Simulation summary

- Cs2MgGe3Se8 (P212121): r2SCANh calculated band gap 2.60 eV; vs experiment: band gap = 2.04 eV (orthorhombic)
- tetragonal BiOBr (P4/nmm): rVV10 calculated band gap 2.04 eV; vs experiment: band gap = 2.8 eV (matlockite (PbFCl type), approximate)
- rutile (titanium(IV) oxide): r2SCAN calculated band gap 2.22 eV; vs experiment: band gap = 3.02 eV (rutile, indirect)
- BaY2ZnO5 (#62): HSE06+D3 calculated band gap 4.76 eV